{"formula": "Hg3La2", "sg": "I4/mmm, no. 139", "xc": "r²SCAN", "D_calc [g/cm^3]": 10.38, "formation energy with respect to competing phases [meV per atom]": 47, "atomization energy per atom [eV atom⁻¹]": 2.39, "DOS(E_F) [per eV per atom]": 0.45}